DFT results

At the DFT-r2SCAN level, monoclinic RbCoIrS3 in P21/m, monoclinic shows a cobalt electric field gradient (EFG) asymmetry parameter of 0.33.

According to HSE06 with spin–orbit coupling, In0.1875Al0.8125N/In0.0625Ga0.9375N on ZnO(0001) (remark: this method failed a lab check: barrier for holes) has a valence band offset of the first layer with respect to the second layer of -0.369 eV.

According to r²SCAN with spin–orbit coupling, monoclinic RhSiTe in P21/c, monoclinic (remark: The undoped crystal's own electrons and holes change the coefficient by 10 μV/K or more up to 10¹⁸ per cm³ at 600 K and up to 10¹⁹ at 900 K, and the second set's often at heavier doping and lower temperature too. Those values hang on the gap, and on giving electrons and holes the same relaxation time. r2SCAN usually makes a gap too narrow. HSE06 gives these bands a gap of 0.95 eV) has a S (undoped, highest-σ direction, 300 K) of 366 μV K⁻¹.

According to HSE06 with spin–orbit coupling, holes in SrBi2O6 in P-31m (remark: The holes are so heavy that they may hop rather than move in bands, which the calculation assumes) has a Seebeck coefficient α for a doping density of 1e+18/cm³ at 600 K of 891 μV K⁻¹, a Seebeck coefficient α for a doping density of 1e+19/cm³ at 600 K of 692 μV K⁻¹, a Seebeck coefficient α for a doping density of 1e+20/cm³ at 600 K of 494 μV K⁻¹ and a Seebeck coefficient α for a doping density of 1e+21/cm³ at 600 K of 296 μV K⁻¹.